{"formula": "ordered AgNbSe₂.₅S₀.₅", "sg": "Amm2, #38", "xc": "HSE06 hybrid DFT", "remark": "doubtful: it includes the strain energy of another functional's geometry", "AgNbSe₃–AgNbS₃ mixing energy (Cmcm endmembers as reference) [meV per atom]": 1.818}